Sn on Zn's site with added H near the interface of amorphous Al2O3 on ZnO(11-20), 2.3 Å into the ZnO from interface 1 by HISS (remark: one site in one model; shallow levels aren't counted) -> lowest-energy charge state with the Fermi level at the ZnO valence band edge 3 e, stable defect charge state at E_F = E_C of ZnO 1 e